Simulation summary

Formula; Symmetry; Theory; Absorptive part of the interband relative permittivity at 3 eV; Absorptive part of the interband relative permittivity at 5 eV
TaRuPtCu; No. 216; r²SCAN; 22; 8.7